First-principles data

Crystal  Space group  System  Method  Remark  Result
TiSr$_{6}$O$_{8}$  Fm$\bar{3}$m  lanthanum dopant on a strontium site  r²SCAN with HSE06 band edges  further charges may be stable; Its formation energy is below zero at every Fermi level, so either the crystal takes up this defect in bulk, or a competing phase that would limit it isn't listed  emission FWHM at room temperature for hole capture in charge state 0 0.66 eV
GaSc$_{3}$Te$_{6}$  Cmc2$_{1}$  tellurium vacancy defect, 8b lattice site, (x, y, z) = (0.16, 0.04, 0.3), growth limit where this defect forms most easily  r²SCAN+rVV10 with HSE06 band edges  further charges may be stable  formation energy in the +2 charge state with the Fermi level at the valence band maximum 0.25 eV; formation energy in the +1 charge state with the Fermi level at the valence band maximum 1.20 eV; formation energy in the 0 charge state with the Fermi level at the valence band maximum 2.23 eV
Ba$_{3}$(PO$_{4}$)$_{2}$ (barium phosphate)  R$\bar{3}$m  yttrium dopant on a barium site, site at 0 0 0, multiplicity 3, Wyckoff letter a  r²SCAN with HSE06 band edges  -  emission FWHM at room temperature for hole capture in charge state -3 0.91 eV
Rh$_{5}$Sr$_{2}$B$_{4}$(010)  Fmmm  a half-occupied layer of Sr$_{2}$Rh termination above 2 B  DFT (r2SCAN)  -  mean in-plane tensile surface stress 0.8 N/m
La$_{5}$Si$_{2}$P$_{2}$(110)  Cmce  a half-occupied layer of La termination above La and Si  r²SCAN+rVV10  -  mean in-plane tensile surface stress 1.9 N/m
Hf3ZrO8  P1  Zr vacancy  r²SCAN with HSE06 band edges  -  number of unpaired electrons in the -4 charge state 0.00
PbTe$_{0.114}$Se$_{0.886}$  Fm$\bar{3}$m  configurationally random alloy  hybrid DFT (HSE06)  -  computed energy gap 0.77 eV
Bi$_{2}$O$_{2}$Se (bismuth oxyselenide)  C2/c  -  r²SCAN+rVV10 with HSE06 band edges  -  p-type doping limit above the VBM 0.62 eV